Simulation summary

At the r²SCAN level, monoclinic AcWO4Br in C2/m, monoclinic shows a nearest neighbours (W–O) of 1.76 Å, a nearest neighbours (Ac–O) of 2.52 Å and a nearest neighbours (Ac–Br) of 3.12 Å.
According to r²SCAN, tetragonal MnPd4PtAs in P4/mmm, tetragonal has an energy of formation of -0.46 eV/atom.
At the r2SCAN+rVV10 level, 121Sb Mössbauer spectroscopy of orthorhombic Sr2ZnSbP in Cmc21, orthorhombic shows an isomer shift against InSb (Sb) of 1.29 mm/s, a quadrupole coupling (Sb) of 3.88 mm/s, a field gradient Vzz (Sb) of -8.85 ×10²¹ V/m² and a field gradient's asymmetry (Sb) of 0.68.
According to r²SCAN, cubic Ag7Ga in Fm-3m, cubic has a bulk modulus of 103 GPa.